Calculated properties

Compound & Theory & Remark & Hopping rate per path in the easiest direction at 25 °C [s⁻¹] & Hopping rate per path in the easiest direction at 100 °C [s⁻¹] & Hopping rate per path in the easiest direction at 250 °C [s⁻¹] & Hopping rate per path in the easiest direction at 400 °C [s⁻¹] \\
\hline
Si_1 on Cu(100) & transition-state theory on PBEsol with r2SCAN+rVV10's prefactor & the same calculation in r2SCAN+rVV10 missed its lab check on barriers & 0.00074 & 1.2 & 5600 & 600000 \\